First-principles data

Cu10In5B5Se18Br2 in P1, #1, two widely spaced dopants by r²SCAN -> energy of the pair relative to the two isolated defects -0.689 eV